Calculated properties

| formula | symmetry | theory | shear modulus [GPa] | Young's modulus [GPa] | Poisson ratio | density [g/cm³] | hydrostatic bulk modulus [GPa] | universal anisotropy index | observed |
|---|---|---|---|---|---|---|---|---|---|
| hexagonal LaFe3Al2 intermetallic | P6/mmm | DFT (r2SCAN) | 59.2 | 147 | 0.24 | 5.94 | 94.6 | 0.11 | - |
| tetragonal manganese germanide (Mn2Ge) | I4/mmm | DFT (r2SCAN) | 49.3 | 124 | 0.26 | 6.82 | 84.9 | 0.69 | - |
| Ca2VO3 | P-3m1 | r2SCAN+U | 92.8 | 227 | 0.22 | 4.03 | 137 | 0.17 | - |
| rock-salt CsF | Fm-3m | DFT (r2SCAN) | 10.7 | 28.2 | 0.32 | 4.64 | 25.9 | 1.2 | shear modulus 9.61 GPa (NaCl structure, polycrystal, 298 K, Voigt-Reuss-Hill average of single-crystal constants, from single-crystal elastic constants), Young's modulus 25.41 GPa (NaCl structure, polycrystal, 298 K, Voigt-Reuss-Hill average of single-crystal constants, from single-crystal elastic constants), Poisson's ratio 0.323 (NaCl structure, polycrystal, 298 K, Voigt-Reuss-Hill average of single-crystal constants, from single-crystal elastic constants), density 4.64 g/cm³ (single crystal), bulk modulus 25 GPa |
| tetragonal Zr3NbFe4 intermetallic | P4/mmm | DFT (r2SCAN) | 54.7 | 146 | 0.33 | 7.78 | 144 | 0.97 | - |
| tetragonal ordered Mg2.5Zn0.5Ag2 | P4/mmm | DFT (r2SCAN) | 33.1 | 85.5 | 0.29 | 5.74 | 68.1 | 2.4 | - |
| cubic V4GaTe4Se4 | F-43m | DFT (r2SCAN) | 32.6 | 80.9 | 0.24 | 5.88 | 52.2 | 0.22 | - |
| monoclinic Cd2P3Cl | C2/c | DFT (r2SCAN) | 25.3 | 64.9 | 0.28 | 4.32 | 48.0 | 0.46 | - |
| tetragonal La4NiZn3 intermetallic | P4/mmm | DFT (r2SCAN) | 13.6 | 37.6 | 0.38 | 6.64 | 52.8 | 2.2 | - |
| orthorhombic CuGe3P4 | Pmn21 | DFT (r2SCAN) | 48.0 | 121 | 0.26 | 4.32 | 82.2 | 0.19 | - |
| orthorhombic barium bismuth magnesium sulfide (Ba2BiMgS5) | Cmc21 | r2SCAN+rVV10 | 19.2 | 50.4 | 0.31 | 4.66 | 43.5 | 0.83 | - |
| C35H24N2O14Rh2 | P-1 | r2SCAN+rVV10 | 6.1 | 15.8 | 0.30 | 1.79 | 11.8 | 5.3 | - |
| orthorhombic Ga3RhSc2YGe2 | Amm2 | DFT (r2SCAN) | 69.8 | 172 | 0.23 | 6.52 | 105 | 0.22 | - |
| monoclinic LiGaBr4 (lithium tetrabromogallate) | P21/c | r2SCAN+rVV10 | 8.8 | 21.7 | 0.24 | 3.93 | 13.6 | 0.35 | - |
| rhombohedral scandium tantalum carbide (ScTaC2) | R-3m | DFT (r2SCAN) | 189 | 450 | 0.19 | 8.87 | 244 | 0.03 | - |
| orthorhombic HfPdCu2 intermetallic | Pmmn | DFT (r2SCAN) | 49.0 | 134 | 0.36 | 11.7 | 162 | 0.88 | - |
| monoclinic C4H14Na2O9S4 | Pc | r2SCAN+rVV10 | 10.0 | 25.8 | 0.30 | 1.89 | 20.8 | 0.69 | - |
| tetragonal TiZn2Sn intermetallic | P4/mmm | DFT (r2SCAN) | 64.4 | 161 | 0.25 | 7.46 | 106 | 0.01 | - |
| monoclinic CoBr2·4H2O | P21/c | r2SCAN+U+rVV10 | 10.1 | 25.9 | 0.28 | 2.86 | 18.3 | 1.3 | - |
| Ti4BiSb | I4mm | DFT (r2SCAN) | 40.9 | 107 | 0.31 | 7.26 | 89.8 | 1.4 | - |
| Zr3Cu3O | Fd-3m | DFT (r2SCAN) | 68.1 | 178 | 0.31 | 7.71 | 155 | 0.00 | - |
| monoclinic Pd2Ni2TiZrHfAs4 | Pm | DFT (r2SCAN) | 61.4 | 161 | 0.31 | 8.62 | 141 | 0.20 | - |
| orthorhombic Fe2CoPd3 intermetallic | Cmmm | DFT (r2SCAN) | 67.4 | 180 | 0.33 | 10 | 179 | 1.6 | - |
| tetragonal TiTa4Nb4 intermetallic | I4/mmm | DFT (r2SCAN) | 43.4 | 120 | 0.39 | 11.8 | 176 | 0.07 | - |
| BaSr2GaO4F | I4/mcm | DFT (r2SCAN) | 58.4 | 146 | 0.25 | 5.67 | 95.8 | 0.06 | - |
| ZnBeS2 | P3m1 | DFT (r2SCAN) | 46.4 | 118 | 0.27 | 3.38 | 84.9 | 0.26 | - |
| Mn4GaAl5 | C2/m | DFT (r2SCAN) | 67.6 | 163 | 0.20 | 4.66 | 91.5 | 0.23 | - |
| Sr3Ti2TaO9 | P-3m1 | r2SCAN+U | 106 | 267 | 0.26 | 6.10 | 182 | 0.05 | - |
| monoclinic FePO4·H2O | C2/c | r2SCAN+U | 45.4 | 113 | 0.25 | 3.19 | 67.4 | 0.75 | - |
| monoclinic Y4Pt3Ag intermetallic | Pm | DFT (r2SCAN) | 31.4 | 85.2 | 0.36 | 9.63 | 97.6 | 0.31 | - |
| orthorhombic NbCoPd intermetallic | Cmcm | DFT (r2SCAN) | 68.1 | 183 | 0.34 | 9.91 | 189 | 1.8 | - |
| triclinic C14H11ClN2O | P-1 | r2SCAN+rVV10 | 6.6 | 17.1 | 0.29 | 1.51 | 12.6 | 1.5 | - |